4H-SiC, substitutional F on the C site next to substitutional Sc on the Si site, 4H polytype, charge -1, spin 1/2, on the hexagonal site of Si and the quasi-cubic site of C, about Cs symmetry, nucleus: Si with 4 C at 1.84 to 1.89 Å, 5.16 Å from the atom with the most spin, mean of 2 alike by DD-PBE0 on HSE06 geometries (remark: the isotropic part lacks core polarization) -> isotropic ²⁹Si hyperfine coupling a -8.72 MHz, axial ²⁹Si hyperfine coupling b (A∥ = a + 2b) -0.96 MHz
Si, substitutional Au dopant next to a substitutional Te dopant, charge +1, spin 1, about C3v symmetry, nucleus: Si with 4 Si at 2.32 to 2.36 Å, 3.69 Å from the atom with the most spin, mean of 3 alike by HSE06 (remark: the ground state is unsure; the isotropic part lacks core polarization) -> isotropic ²⁹Si hyperfine coupling a 3.18 MHz, axial ²⁹Si hyperfine coupling b (A∥ = a + 2b) -0.49 MHz
GaN, substitutional Si on the Ga site next to the N self-interstitial, charge +1, spin 1/2, about Cs symmetry, nucleus: Si with 4 N at 1.69 to 1.78 Å, part of the defect, 2.61 Å from the atom with the most spin by DD-PBE0 on HSE06 geometries (remark: the isotropic part lacks core polarization) -> isotropic ²⁹Si hyperfine coupling a -103 MHz, axial ²⁹Si hyperfine coupling b (A∥ = a + 2b) -8.68 MHz
low quartz (SiO2), substitutional Al on the Si site next to substitutional Sn on the Si site, charge 0, spin 1/2, about C1 symmetry, nucleus: Si with 4 O at 1.61 to 1.62 Å, 3.68 Å from the atom with the most spin by DD-PBE0 on HSE06 geometries (remark: HSE06, which gave the structure, may spread the hole too far; the isotropic part lacks core polarization) -> isotropic ²⁹Si hyperfine coupling a 4.35 MHz, axial ²⁹Si hyperfine coupling b (A∥ = a + 2b) -0.51 MHz
ZrSiO4 in #141, substitutional P on the Si site next to substitutional P on the Si site, charge +1, spin 1/2, about Cs symmetry, nucleus: Si with 4 O at 1.61 to 1.63 Å, 3.65 Å from the atom with the most spin, mean of 2 alike by HSE06 (remark: this charge is never the stable one; the isotropic part lacks core polarization) -> isotropic ²⁹Si hyperfine coupling a -0.11 MHz, axial ²⁹Si hyperfine coupling b (A∥ = a + 2b) -0.54 MHz
monoclinic HfO2, substitutional Si on the Hf site next to substitutional Si on the Hf site, charge -1, spin 1/2, about C1 symmetry, nucleus: Si with 4 O at 1.66 to 1.72 Å, part of the defect, 3.97 Å from the atom with the most spin by PBEsol on HSE06 geometries (remark: this charge is never the stable one; the isotropic part lacks core polarization) -> isotropic ²⁹Si hyperfine coupling a -7.60 MHz, axial ²⁹Si hyperfine coupling b (A∥ = a + 2b) 0.31 MHz
zincblende Si0.5Ge0.5 in #216, substitutional Nb on the Si site, an ordered alloy, charge -1, spin 1, about Td symmetry, nucleus: Si with 4 Ge at 2.38 to 2.40 Å, 3.96 Å from the atom with the most spin, mean of 12 alike by PBEsol on HSE06 geometries (remark: the isotropic part lacks core polarization) -> isotropic ²⁹Si hyperfine coupling a -27.1 MHz, axial ²⁹Si hyperfine coupling b (A∥ = a + 2b) -0.66 MHz
beta-Si3N4, substitutional P on the Si site next to substitutional Ti on the Si site, charge -2, spin 1/2, about C1 symmetry, nucleus: Si with 4 N at 1.68 to 1.75 Å, 3.1 Å from the atom with the most spin, the lower in isotropic coupling's size of 2 such by r2SCAN on HSE06 geometries (remark: the isotropic part lacks core polarization) -> isotropic ²⁹Si hyperfine coupling a -24.2 MHz, axial ²⁹Si hyperfine coupling b (A∥ = a + 2b) -0.50 MHz